DFT results

When monoclinic Bi3AsS3 (space group P2_1/m) is calculated with r²SCAN, the cell parameter a is 8.308 Å, the b-axis length is 4.132 Å and the c is 11.63 Å.

When hexagonal Ta2Nb3VN6 (space group P-6m2) is calculated with r²SCAN, the cell parameter a is 2.939 Å and the c is 16.55 Å.

When substitutional iron on the indium site (next to 2 N and 2 P) in tetragonal In3NP2 (space group I-4m2) (1 of 15 replaced) is calculated with r²SCAN, the cell parameter a is 3.951 Å, the c is 16.53 Å, the average distance from the dopant site to its 4 nearest neighbors is 2.198 Å and the change in average atomic volume is -1.960 %.

When monoclinic KInP (space group C2/m) is calculated with r²SCAN, the cell parameter a is 10.97 Å, the b-axis length is 4.230 Å and the c is 7.688 Å.

When hexagonal Mg2Ni3P (space group P6_3/mmc) is calculated with r²SCAN, the cell parameter a is 4.912 Å, the c is 7.224 Å, the density ρ is 5.625 g/cc, the average nearest-neighbor distance is 2.418 Å and the smallest interatomic separation is 2.300 Å.

When substitutional nitrogen on the carbon site (next to 3 Cr and 3 Hf) in trigonal Hf3CrAl2C2 (space group P3m1) (1 of 8 replaced) is calculated with r²SCAN, the cell parameter a is 3.198 Å, the c is 13.91 Å, the average distance from the dopant site to its 6 nearest neighbors is 2.156 Å and the change in average atomic volume is -0.381 %.

When Zr14ReTe12 (space group I4/m) is calculated with r²SCAN, the cell parameter a is 10.80 Å and the c is 11.59 Å.

When Pb substituting for Ag (next to 5 Ag and 7 Au) in Au7Ag5 (space group C2/m) (1 in 15) is calculated with r²SCAN, the cell parameter a is 5.088 Å, the b-axis length is 8.782 Å, the c is 9.637 Å, the average distance from the dopant site to its 12 nearest neighbors is 2.983 Å and the change in average atomic volume is 1.665 %.

We ran r2SCAN+rVV10 on substitutional tellurium on the selenium site in monoclinic PdSe2 (space group P2_1/c) (6.25% Te-doped) and found that its cell parameter a is 4.205 Å, its b-axis length is 5.749 Å, its c is 5.912 Å, its average distance from the dopant site to its 3 nearest neighbors is 2.574 Å and its change in average atomic volume is 1.603 %.

We ran r²SCAN on trigonal LaY2Ga6 (space group P-31m) and found that its cell parameter a is 7.307 Å and its c is 4.258 Å.

We ran GGA-PBEsol on C substituting for N (next to 6 Sc) in Sc3InN4 (space group Pm-3m) (6.25% C) and found that its cell parameter a is 4.532 Å, its average distance from the dopant site to its 6 nearest neighbors is 2.277 Å and its change in average atomic volume is 0.514 %.

When substitutional iodine on the selenium site in tetragonal AgAlSnSe4 (space group I-4) (1 of 20 replaced) is calculated with HSE, the cell parameter a is 6.060 Å, the c is 10.88 Å, the average distance from the dopant site to its 3 nearest neighbors is 2.913 Å and the change in average atomic volume is 2.851 %.

In the lab, Fe3Ni20B6 (Fm-3m) shows a = 10.501 Å (Cr23C6 type (tau), metastable). We ran r²SCAN on Fe3Ni20B6 (space group Fm-3m) and found that its cell parameter a is 10.37 Å.

When substitutional antimony on the iron site in tetragonal K2FeGeTe4 (space group I-42m) (1 of 4 replaced) is calculated with r²SCAN, the cell parameter a is 8.606 Å, the c is 7.182 Å, the average distance from the dopant site to its 4 nearest neighbors is 2.963 Å and the change in average atomic volume is 1.065 %.

We ran r²SCAN on substitutional scandium on the titanium site in tetragonal TiTa2W5 (space group I4/mmm) (1 of 4 replaced) and found that its cell parameter a is 6.400 Å, its c is 6.413 Å, its average distance from the dopant site to its 8 nearest neighbors is 2.810 Å and its change in average atomic volume is 0.674 %.

When O substituting for N (site 2 of 5) in Hf3Ti4C2N5 (space group R3m) (6.67% O) is calculated with r²SCAN, the cell parameter a is 3.124 Å, the c is 53.14 Å, the average distance from the dopant site to its 6 nearest neighbors is 2.283 Å and the change in average atomic volume is 0.288 %.

When substitutional bismuth on the scandium site (4-fold site) in orthorhombic Sc5Co2Te (space group Fmmm) (1 of 20 replaced) is calculated with r²SCAN, the cell parameter a is 9.888 Å, the b-axis length is 9.700 Å, the c is 13.38 Å, the average distance from the dopant site to its 4 nearest neighbors is 2.780 Å and the change in average atomic volume is 0.931 %.

We ran r²SCAN on substitutional gold on the lead site (next to 5 Se and 1 Te) in orthorhombic Pb5Se2Te3 (space group Fmmm) (1 of 15 replaced) and found that its cell parameter a is 6.447 Å, its b-axis length is 6.402 Å, its c is 31.65 Å, its average distance from the dopant site to its 6 nearest neighbors is 3.088 Å and its change in average atomic volume is -0.467 %.

We ran r²SCAN on Cu substituting for Ni (site 2 of 2) in FeCoNiB3 (space group Cm) (1 in 6) (remark: doubtful) and found that its cell parameter a is 7.278 Å, its b-axis length is 2.910 Å, its c is 8.918 Å, its average distance from the dopant site to its 7 nearest neighbors is 2.185 Å and its change in average atomic volume is 0.646 %.

When monoclinic Ge2Sb4STe7 (space group Cm) is calculated with rVV10, the cell parameter a is 7.459 Å, the b-axis length is 4.306 Å and the c is 27.59 Å.

We ran r²SCAN on substitutional arsenic on the tellurium site (next to 1 Be and 3 Zn) in orthorhombic BeZnTe2 (space group Pmn2_1) (1 of 16 replaced) and found that its cell parameter a is 4.122 Å, its b-axis length is 8.291 Å, its c is 5.854 Å, its average distance from the dopant site to its 4 nearest neighbors is 2.351 Å and its change in average atomic volume is -1.804 %.

When substitutional nitrogen on the sulfur site in tetragonal Li4SSe (space group P4/mmm) (1 of 4 replaced) is calculated with r²SCAN, the cell parameter a is 4.065 Å, the c is 5.716 Å, the average distance from the dopant site to its 8 nearest neighbors is 2.332 Å and the change in average atomic volume is -4.367 %.

When V substituting for Si in hexagonal diamond Si (space group P63/mmc) (1 in 36) is calculated with GGA-PBEsol, the cell parameter a is 3.834 Å, the c is 6.357 Å, the average distance from the dopant site to its 4 nearest neighbors is 2.415 Å and the change in average atomic volume is 0.585 %.

When substitutional iodine on the tellurium site in tetragonal GaSiTe4 (space group I-4) (1 of 20 replaced) is calculated with r²SCAN, the cell parameter a is 6.101 Å, the c is 10.72 Å, the average distance from the dopant site to its 2 nearest neighbors is 2.707 Å and the change in average atomic volume is 2.253 %.

When monoclinic SnH2F2 (space group P2_1) is calculated with rVV10, the cell parameter a is 5.241 Å, the b-axis length is 5.230 Å, the c is 5.693 Å, the density ρ is 3.536 g/cc, the average nearest-neighbor distance is 1.573 Å and the lattice angle β of the conventional cell is 107.2 °.

We ran r²SCAN on triclinic In2GaAl3Sb6 (space group P1) and found that its cell parameter a is 6.290 Å, its b-axis length is 7.698 Å and its c is 8.902 Å.

We ran r²SCAN on substitutional germanium on the aluminum site in tetragonal CaCu2AlS4 (space group I-42m) (1 of 4 replaced) and found that its cell parameter a is 6.301 Å, its c is 7.631 Å, its average distance from the dopant site to its 4 nearest neighbors is 2.226 Å and its change in average atomic volume is 0.766 %.

When substitutional calcium on the rubidium site in tetragonal Rb2HgSnTe4 (space group I-42m) (1 of 8 replaced) is calculated with GGA-PBEsol, the cell parameter a is 8.584 Å, the c is 7.339 Å, the average distance from the dopant site to its 10 nearest neighbors is 3.535 Å and the change in average atomic volume is -4.246 %.

When Bi substituting for Te (site 1 of 3) in Cd4Hg4S5Te3 (space group Pm) (1 in 6) is calculated with r²SCAN, the cell parameter a is 7.478 Å, the b-axis length is 4.323 Å, the c is 14.62 Å, the average distance from the dopant site to its 4 nearest neighbors is 2.817 Å and the change in average atomic volume is -0.076 %.

We ran r2SCAN+D3(BJ) on orthorhombic SiCl2 (space group Pnma) and found that its cell parameter a is 6.537 Å, its b-axis length is 3.958 Å and its c is 12.76 Å.

When tetragonal Ca8As5S (space group I-4) is calculated with r²SCAN, the cell parameter a is 8.853 Å and the c is 8.914 Å.

We ran r²SCAN on substitutional phosphorus on the selenium site (next to 4 Cd) in trigonal Cd3Hg3S4Se2 (space group P3m1) (1 of 6 replaced) and found that its cell parameter a is 4.218 Å, its c is 20.83 Å, its average distance from the dopant site to its 4 nearest neighbors is 2.495 Å and its change in average atomic volume is -0.740 %.